Computed values

| Formula | Symmetry | System | Functional | Result |
|---|---|---|---|---|
| InGaAlP₃ | Imm2, no. 44 | +3% biaxial strain in the (001) plane | LDA | calculated minimum direct energy gap 0.994 eV |
| AgI-IV | - | +3% biaxial strain in the (001) plane, other dimensions held | PBE+D3(BJ) | strain energy 6.156 meV atom⁻¹; direction-averaged in-plane stress σ_ip (positive for tension) 1.097 GPa |
| WMoN₂ | Pmc2₁, no. 26 | - | SevenNet-l3i5 (machine-learned potential) | G_VRH 108.3 GPa; polycrystalline Young's modulus (Hill) 293.1 GPa; Poisson's ratio (Voigt–Reuss–Hill average) 0.353; longitudinal sound speed in the polycrystalline material 6.214 km s⁻¹; speed of sound (shear waves, polycrystal) 2.963 km s⁻¹; θ_D from the mean sound velocity 455.2 K |
| Si₅C₄Ge | Cm, no. 8 | +1% uniaxial strain along [100], other dimensions held | PBEsol | DOS within ~0.2 eV of E_F 0.110 states/eV per atom; strain energy 1.165 meV atom⁻¹; uniaxial tensile stress (negative in compression) 3.698 GPa |